At the r2SCAN level, tetragonal PtPdLiGa (No. 99) shows a volumetric mass density of 11.51 g/cm³, an average distance from each atom to its closest neighbor of 2.607 angstrom, a unit cell dimension a of 3.071 angstrom, a length of lattice vector c of 5.783 angstrom and a Li-site bond length averaged over the 12 nearest neighbours of 2.734 angstrom.

At the r2SCAN level, tetragonal Mo3Ru4Ti (No. 139) shows a volumetric mass density of 10.46 g/cm³, an average distance from each atom to its closest neighbor of 2.641 angstrom, a unit cell dimension a of 4.119 angstrom, a length of lattice vector c of 13.85 angstrom and a mean first-shell distance ⟨R⟩ for the Mo site of 2.847 angstrom.

At the r2SCAN+D3(BJ) level, orthorhombic GaB3N4 (No. 44) shows a volumetric mass density of 3.148 g/cm³, an average distance from each atom to its closest neighbor of 1.501 angstrom, a unit cell dimension a of 2.645 angstrom, a b-axis length of 13.31 angstrom, a length of lattice vector c of 4.741 angstrom and a Ga-site bond length averaged over the 3 nearest neighbours of 1.703 angstrom.

At the r2SCAN+D3(BJ) level, trigonal TaZr2S2Se4 (No. 156) shows a volumetric mass density of 5.739 g/cm³, an average distance from each atom to its closest neighbor of 2.625 angstrom, a unit cell dimension a of 3.553 angstrom, a length of lattice vector c of 19.68 angstrom and a Zr-site bond length averaged over the 6 nearest neighbours of 2.671 angstrom.

As measured, Pd (Fm-3m) has a density of 11.9 g/cm³ (native mineral). At the r2SCAN level, hcp Pd (P63/mmc) shows a volumetric mass density of 11.74 g/cm³, an average distance from each atom to its closest neighbor of 2.742 angstrom, a unit cell dimension a of 2.742 angstrom, a length of lattice vector c of 4.622 angstrom and a minimum nearest-neighbour distance for Pd of 2.742 angstrom.

At the r2SCAN level, Lu3NiGa2Zn3 (P-62m) shows a volumetric mass density of 9.380 g/cm³, an average distance from each atom to its closest neighbor of 2.648 angstrom, a unit cell dimension a of 6.740 angstrom, a length of lattice vector c of 4.136 angstrom and a Zn-site bond length averaged over the 6 nearest neighbours of 2.645 angstrom.

When Mn2P (P-62m) is measured, the density is 6.333 g/cm³ (X-ray). At the r2SCAN level, Mn2P (I4/mcm) shows a volumetric mass density of 7.374 g/cm³, an average distance from each atom to its closest neighbor of 2.264 angstrom, a unit cell dimension a of 5.137 angstrom, a length of lattice vector c of 4.808 angstrom and a Mn-site bond length averaged over the 4 nearest neighbours of 2.264 angstrom.

At the r2SCAN level, tetragonal RhCuIn3 (No. 107) shows a volumetric mass density of 9.120 g/cm³, an average distance from each atom to its closest neighbor of 2.789 angstrom, a unit cell dimension a of 3.195 angstrom, a length of lattice vector c of 18.23 angstrom and an In-site bond length averaged over the 10 nearest neighbours of 3.002 angstrom.

Experimentally, BaAu5 (P6/mmm) has a = 5.69, c = 4.54 Å (CaZn5 type). According to r2SCAN, hexagonal BaAu5 (No. 191) has a volumetric mass density of 13.35 g/cm³, an average distance from each atom to its closest neighbor of 2.894 angstrom, a unit cell dimension a of 4.673 angstrom, a length of lattice vector c of 7.381 angstrom and a mean first-shell distance ⟨R⟩ for the Au site of 2.935 angstrom.

According to r2SCAN, orthorhombic Ta6CrMo5 (No. 71) has a volumetric mass density of 13.71 g/cm³, an average distance from each atom to its closest neighbor of 2.750 angstrom, a unit cell dimension a of 4.518 angstrom, a b-axis length of 6.391 angstrom, a length of lattice vector c of 13.57 angstrom and a Cr-site bond length averaged over the 8 nearest neighbours of 2.748 angstrom.

According to rev-vdW-DF2, triclinic AlTeF (No. 2) has a volumetric mass density of 4.216 g/cm³, an average distance from each atom to its closest neighbor of 2.105 angstrom, a unit cell dimension a of 4.044 angstrom, a b-axis length of 5.535 angstrom, a length of lattice vector c of 6.563 angstrom and a mean first-shell distance ⟨R⟩ for the Al site of 1.821 angstrom.

According to PBEsol, orthorhombic RuNiAl (No. 63) has a volumetric mass density of 8.245 g/cm³, an average distance from each atom to its closest neighbor of 2.567 angstrom, a unit cell dimension a of 3.604 angstrom, a b-axis length of 11.08 angstrom, a length of lattice vector c of 3.767 angstrom and a Ni-site bond length averaged over the 14 nearest neighbours of 2.750 angstrom.

At the HSE06 level, monoclinic Mg2PbSnSe4 (No. 10) shows a volumetric mass density of 5.870 g/cm³, an average distance from each atom to its closest neighbor of 2.837 angstrom, a unit cell dimension a of 7.066 angstrom, a b-axis length of 4.081 angstrom, a length of lattice vector c of 7.170 angstrom and a β angle of the conventional unit cell of 109.2 degrees.

At the PBEsol level, rhombohedral PbWF6 (No. 148) shows a volumetric mass density of 5.948 g/cm³, an average distance from each atom to its closest neighbor of 2.019 angstrom, a unit cell dimension a of 5.471 angstrom, a length of lattice vector c of 16.32 angstrom and a W-site bond length averaged over the 6 nearest neighbours of 1.953 angstrom.

At the PBEsol level, cubic Mn8CoNi3Al4 (No. 215) ([110] axis strained uniaxially by -0.8%) (remark: doubtful) shows a volumetric mass density of 7.078 g/cm³, an average distance from each atom to its closest neighbor of 2.454 angstrom, a smallest first-neighbour distance of cobalt of 2.444 angstrom, a d_max from Co to its first coordination shell of 2.461 angstrom and an average lateral strain of 0.372 %.

At the r2SCAN level, orthorhombic MoCu (No. 51) shows a volumetric mass density of 9.732 g/cm³, an average distance from each atom to its closest neighbor of 2.600 angstrom, a unit cell dimension a of 4.361 angstrom, a b-axis length of 2.626 angstrom, a length of lattice vector c of 4.753 angstrom and a Cu-site bond length averaged over the 12 nearest neighbours of 2.678 angstrom.

According to r2SCAN, monoclinic IrRu4Ni3 (No. 10) has a volumetric mass density of 12.68 g/cm³, an average distance from each atom to its closest neighbor of 2.585 angstrom, a unit cell dimension a of 4.488 angstrom, a b-axis length of 2.638 angstrom, a length of lattice vector c of 8.663 angstrom and a β angle of the conventional unit cell of 99.30 degrees.

At the r2SCAN level, rhombohedral Y5Sc3Bi6As2 (No. 166) shows a volumetric mass density of 7.259 g/cm³, an average distance from each atom to its closest neighbor of 3.017 angstrom, a unit cell dimension a of 8.632 angstrom, a length of lattice vector c of 21.09 angstrom and a Bi-site bond length averaged over the 6 nearest neighbours of 3.050 angstrom.

According to r2SCAN, Zn2InAs2 (I4/mmm) has a volumetric mass density of 6.115 g/cm³, an average distance from each atom to its closest neighbor of 2.699 angstrom, a unit cell dimension a of 3.894 angstrom, a length of lattice vector c of 14.17 angstrom and an As-site bond length averaged over the 4 nearest neighbours of 2.535 angstrom.

At the PBEsol level, HgInSbSe (R3m) shows a volumetric mass density of 6.704 g/cm³, an average distance from each atom to its closest neighbor of 2.683 angstrom, a unit cell dimension a of 4.513 angstrom and a Hg-site bond length averaged over the 4 nearest neighbours of 2.758 angstrom.

At the r2SCAN level, orthorhombic CaRhS3 (No. 63) shows a volumetric mass density of 4.336 g/cm³, an average distance from each atom to its closest neighbor of 2.477 angstrom, a unit cell dimension a of 3.623 angstrom, a b-axis length of 11.26 angstrom, a length of lattice vector c of 8.981 angstrom and a S-site bond length averaged over the 2 nearest neighbours of 2.387 angstrom.

At the r2SCAN level, orthorhombic InAl4NAs4 (No. 44) shows a volumetric mass density of 4.262 g/cm³, an average distance from each atom to its closest neighbor of 2.258 angstrom, a unit cell dimension a of 3.934 angstrom, a b-axis length of 19.40 angstrom, a length of lattice vector c of 5.476 angstrom and an In-site bond length averaged over the 4 nearest neighbours of 2.475 angstrom.

At the r2SCAN level, rhombohedral Mo5Al2C3 (No. 166) shows a volumetric mass density of 7.427 g/cm³, an average distance from each atom to its closest neighbor of 2.242 angstrom, a unit cell dimension a of 3.033 angstrom, a length of lattice vector c of 47.97 angstrom and a mean first-shell distance ⟨R⟩ for the Mo site of 2.130 angstrom.

In the lab, unstrained Pt (cubic, Fm-3m) shows a density of 21.4 g/cm³. According to r2SCAN, Pt (Fm-3m) (-2.4% uniaxial strain along [001]) has a volumetric mass density of 21.18 g/cm³, an average distance from each atom to its closest neighbor of 2.771 angstrom, a smallest first-neighbour distance of platinum of 2.771 angstrom, a d_max from Pt to its first coordination shell of 2.819 angstrom and an average lateral strain of 1.089 %.

According to PBEsol, cubic AgRu (No. 221) has a volumetric mass density of 11.62 g/cm³, an average distance from each atom to its closest neighbor of 2.687 angstrom, a unit cell dimension a of 3.103 angstrom and a minimum nearest-neighbour distance for Ru of 2.687 angstrom.

At the r2SCAN level, tetragonal Pd5CdSb (No. 123) shows a volumetric mass density of 10.50 g/cm³, an average distance from each atom to its closest neighbor of 2.694 angstrom, a unit cell dimension a of 4.065 angstrom, a length of lattice vector c of 7.333 angstrom and a Cd-site bond length averaged over the 12 nearest neighbours of 2.856 angstrom.

According to r2SCAN, tetragonal Ti2ZnRh5 (No. 139) has a volumetric mass density of 10.04 g/cm³, an average distance from each atom to its closest neighbor of 2.672 angstrom, a unit cell dimension a of 5.554 angstrom, a length of lattice vector c of 7.247 angstrom and a Zn-site bond length averaged over the 12 nearest neighbours of 2.707 angstrom.

At the r2SCAN level, tetragonal Ac2Lu4O8IBr (No. 139) shows a volumetric mass density of 8.178 g/cm³, an average distance from each atom to its closest neighbor of 2.399 angstrom, a unit cell dimension a of 5.657 angstrom, a length of lattice vector c of 18.89 angstrom and a Lu-site bond length averaged over the 4 nearest neighbours of 2.165 angstrom.

According to PBEsol, orthorhombic Ti3Rh5Al4 (No. 25) has a volumetric mass density of 7.435 g/cm³, an average distance from each atom to its closest neighbor of 2.573 angstrom, a unit cell dimension a of 2.987 angstrom, a b-axis length of 4.216 angstrom, a length of lattice vector c of 13.58 angstrom and a mean first-shell distance ⟨R⟩ for the Rh site of 2.742 angstrom.

At the PBEsol level, NbVCo6 (P-6m2) shows a volumetric mass density of 9.410 g/cm³, an average distance from each atom to its closest neighbor of 2.435 angstrom, a unit cell dimension a of 5.017 angstrom, a length of lattice vector c of 4.027 angstrom and a Co-site bond length averaged over the 12 nearest neighbours of 2.490 angstrom.

At the PBEsol level, orthorhombic CdCu2O3 (No. 65) shows a volumetric mass density of 6.881 g/cm³, an average distance from each atom to its closest neighbor of 1.990 angstrom, a unit cell dimension a of 3.863 angstrom, a b-axis length of 11.36 angstrom, a length of lattice vector c of 3.162 angstrom and a Cd-site bond length averaged over the 8 nearest neighbours of 2.477 angstrom.

According to PBEsol, Pd2AgSb (P4/mmm) has a volumetric mass density of 10.98 g/cm³, an average distance from each atom to its closest neighbor of 2.792 angstrom, a unit cell dimension a of 4.477 angstrom, a length of lattice vector c of 3.337 angstrom and a Sb-site bond length averaged over the 12 nearest neighbours of 2.917 angstrom.